DFT results

formula; space group; functional; r2SCAN wavenumber of the lowest Γ-point optical phonon (negative when imaginary) [cm-1]; highest zone-centre mode frequency from r²SCAN, neglecting LO–TO splitting [cm-1]; r2SCAN minimum phonon frequency ω_min over cell-doubling modes (< 0 if imaginary) [cm-1]; wavenumber of the largest imaginary mode at the r²SCAN level (written as negative, 0 if absent) [cm-1]; ω_max (r2SCAN) [cm-1]; mean phonon wavenumber at the r²SCAN level [cm-1]
tungsten aluminum boride (W2AlB2); P4/mbm; r2SCAN, harmonic; 157; 704; 96; 0; 704; 360